Computed values

| compound | symmetry | system | method | result |
|---|---|---|---|---|
| copper(II) telluride(1 1 1) surface | #225 | - | r2SCAN+rVV10 | work function 5.14 eV |
| La13Bi11O24Se12 | Amm2 | (100) surface | DFT-r2SCAN | surface energy 0.95 J/m2 |